DFT results

Compound  Case  Functional  Remark  log10 of the forward rate constant in s⁻¹ at 200 °C, per site at unit coverages  log10 of the forward rate constant in s⁻¹ at 300 °C, per site at unit coverages  log10 of the forward rate constant in s⁻¹ at 400 °C, per site at unit coverages
reaction Ir(EtCp)(chd)* + H* → Ir(chd)* + EtCpH* on Ir(211)  EtCpH: 1-ethylcyclopentadiene, chd: 1,3-cyclohexadiene  harmonic transition-state theory on RPBE//rev-vdW-DF2  an adsorbate's ring lies on the surface, and has nearly left its metal; close to its periodic image, so may depend on the cell's size; a lower path, on which other bonds change too, may exist; a much lower path may exist; only an estimate, as no saddle converged  -8.7  -4.7  -1.9